Crystal, Symmetry, Theory, Remark, Hole effective mass mh* harmonically averaged over directions [m₀]
trigonal HfSrN₂O₈, "P-3, No. 147", hybrid DFT (HSE06), doubtful, 1.726